Relaxed structures from a DFT study of OH adsorbed on TiN(111), with a full layer of F in the places of the next N

They can include metastable forms and reference structures, such as a clean host or a free molecule. Learned potentials proposed many of the starting structures, and made any amorphous part.

A slab (F12HN36O13Ti48), relaxed in vdW-DF2 with the first 48 atoms held:
110
Lattice="10.6041 0 0 -5.3021 9.1834 0 0 0 26.6448" pbc="T T F"
O 1.768 0 5.124
O 7.069 0 5.124
O -0.883 1.531 5.124
O 4.418 1.531 5.124
O 1.768 3.061 5.124
O 7.069 3.061 5.124
O -0.883 4.592 5.124
O 4.418 4.592 5.124
O -3.535 6.122 5.124
O 1.768 6.122 5.124
O -0.883 7.653 5.124
O 4.418 7.653 5.124
Ti 3.534 0 6.098
Ti 8.837 0 6.098
Ti 0.883 1.531 6.098
Ti 6.186 1.531 6.098
Ti -1.768 3.061 6.098
Ti 3.534 3.061 6.098
Ti 0.883 4.592 6.098
Ti 6.186 4.592 6.098
Ti -1.768 6.122 6.098
Ti 3.534 6.122 6.098
Ti -4.418 7.653 6.098
Ti 0.883 7.653 6.098
N 0 0 7.348
N 5.302 0 7.348
N 2.651 1.531 7.348
N 7.953 1.531 7.348
N 0 3.061 7.348
N 5.302 3.061 7.348
N -2.651 4.592 7.348
N 2.651 4.592 7.348
N 0 6.122 7.348
N 5.302 6.122 7.348
N -2.651 7.653 7.348
N 2.651 7.653 7.348
Ti 1.768 0 8.597
Ti 7.069 0 8.597
Ti -0.883 1.531 8.597
Ti 4.418 1.531 8.597
Ti 1.768 3.061 8.597
Ti 7.069 3.061 8.597
Ti -0.883 4.592 8.597
Ti 4.418 4.592 8.597
Ti -3.535 6.122 8.597
Ti 1.768 6.122 8.597
Ti -0.883 7.653 8.597
Ti 4.418 7.653 8.597
N 3.537 0.004 9.863
N 8.838 0 9.86
N 0.888 1.526 9.856
N 6.186 1.535 9.861
N -1.766 3.064 9.864
N 3.538 3.063 9.86
N 0.883 4.593 9.861
N 6.191 4.6 9.856
N -1.764 6.122 9.859
N 3.535 6.126 9.864
N -4.421 7.656 9.86
N 0.877 7.654 9.856
Ti 5.31 0.007 11.138
Ti 10.598 0.005 11.144
Ti 2.654 1.543 11.138
Ti 7.953 1.527 11.144
Ti 0.014 3.049 11.119
Ti 5.31 3.079 11.123
Ti -2.648 4.59 11.139
Ti 2.651 4.589 11.144
Ti 0.004 6.122 11.143
Ti 5.298 6.123 11.138
Ti -2.654 7.646 11.128
Ti 2.633 7.661 11.12
N 1.762 0.009 12.38
N 7.068 0 12.373
N -0.881 1.53 12.381
N 4.418 1.531 12.401
N 1.769 3.06 12.373
N 7.068 3.065 12.389
N -0.884 4.595 12.4
N 4.422 4.592 12.385
N 1.766 6.126 12.386
N 7.067 6.117 12.366
N -0.875 7.652 12.376
N 4.42 7.655 12.401
Ti 6.19 1.528 13.492
Ti 0.88 1.552 13.498
Ti -1.756 3.054 13.493
Ti 3.532 3.066 13.493
Ti 0.886 4.575 13.493
Ti 6.187 4.603 13.499
Ti 3.529 6.125 13.492
Ti -1.823 6.206 13.544
Ti -4.318 7.644 13.544
Ti 0.895 7.665 13.498
Ti -1.814 9.097 13.54
Ti 3.52 9.181 13.493
F -0.006 0.01 14.726
F 5.31 0.008 14.747
F 2.651 1.541 14.74
F 5.303 3.062 14.744
F 7.958 4.581 14.742
F 0.012 6.121 14.726
F 5.289 6.123 14.749
O -2.651 7.656 14.681
F 7.955 1.534 14.761
F -0.005 3.07 14.77
F 2.651 4.596 14.761
F 2.659 7.653 14.762
H -2.621 7.661 16.431
F -2.592 7.664 17.38

A slab (F12HN36O13Ti48), relaxed in RPBE with the first 48 atoms held:
110
Lattice="10.4686 0 0 -5.2343 9.066 0 0 0 26.3042" pbc="T T F"
O 1.745 0 5.058
O 6.979 0 5.058
O -0.872 1.512 5.058
O 4.361 1.512 5.058
O 1.745 3.022 5.058
O 6.979 3.022 5.058
O -0.872 4.533 5.058
O 4.361 4.533 5.058
O -3.489 6.044 5.058
O 1.745 6.044 5.058
O -0.872 7.555 5.058
O 4.361 7.555 5.058
Ti 3.489 0 6.02
Ti 8.724 0 6.02
Ti 0.872 1.512 6.02
Ti 6.107 1.512 6.02
Ti -1.745 3.022 6.02
Ti 3.489 3.022 6.02
Ti 0.872 4.533 6.02
Ti 6.107 4.533 6.02
Ti -1.745 6.044 6.02
Ti 3.489 6.044 6.02
Ti -4.361 7.555 6.02
Ti 0.872 7.555 6.02
N 0 0 7.254
N 5.234 0 7.254
N 2.617 1.512 7.254
N 7.852 1.512 7.254
N 0 3.022 7.254
N 5.234 3.022 7.254
N -2.617 4.533 7.254
N 2.617 4.533 7.254
N 0 6.044 7.254
N 5.234 6.044 7.254
N -2.617 7.555 7.254
N 2.617 7.555 7.254
Ti 1.745 0 8.487
Ti 6.979 0 8.487
Ti -0.872 1.512 8.487
Ti 4.361 1.512 8.487
Ti 1.745 3.022 8.487
Ti 6.979 3.022 8.487
Ti -0.872 4.533 8.487
Ti 4.361 4.533 8.487
Ti -3.489 6.044 8.487
Ti 1.745 6.044 8.487
Ti -0.872 7.555 8.487
Ti 4.361 7.555 8.487
N 3.492 0.004 9.741
N 8.726 0 9.737
N 0.877 1.507 9.732
N 6.106 1.517 9.737
N -1.742 3.025 9.742
N 3.495 3.025 9.737
N 0.871 4.535 9.737
N 6.111 4.541 9.732
N -1.74 6.044 9.736
N 3.49 6.048 9.742
N -4.364 7.559 9.736
N 0.866 7.557 9.732
Ti -0.002 0.007 11.003
Ti 5.245 0.006 10.998
Ti 2.617 1.524 10.998
Ti 7.848 1.506 11.002
Ti 0.019 3.009 10.986
Ti 5.246 3.042 10.989
Ti -2.617 4.534 10.998
Ti 2.614 4.528 11.002
Ti 0.007 6.046 11.003
Ti 5.235 6.045 10.998
Ti -2.623 7.546 10.987
Ti 2.597 7.565 10.986
N 1.737 0.009 12.223
N 6.977 0.002 12.208
N -0.867 1.51 12.229
N 1.747 3.021 12.208
N 6.976 3.027 12.233
N -0.869 4.536 12.249
N 4.368 4.533 12.233
N 1.741 6.048 12.229
N 6.977 6.04 12.202
N -0.861 7.554 12.223
N 4.363 7.559 12.249
N 4.364 1.515 12.251
Ti 8.701 0.002 13.317
Ti 0.879 1.538 13.321
Ti 6.122 1.5 13.317
Ti 3.473 3.029 13.317
Ti 8.727 3.015 13.316
Ti 0.886 4.514 13.317
Ti 6.118 4.553 13.322
Ti 3.481 6.043 13.316
Ti 0.893 7.574 13.321
Ti -1.81 6.13 13.365
Ti -4.255 7.542 13.364
Ti -1.796 8.978 13.36
O -2.614 7.56 14.518
F -0.007 0.017 14.561
F 5.246 0.008 14.592
F 2.618 1.525 14.593
F 7.856 1.516 14.617
F -0.006 3.033 14.61
F 5.236 3.025 14.575
F -2.61 4.52 14.594
F 2.619 4.539 14.617
F 0.018 6.047 14.562
F 5.22 6.043 14.593
F 2.63 7.555 14.611
H -2.627 7.575 16.319
F -2.639 7.583 17.265
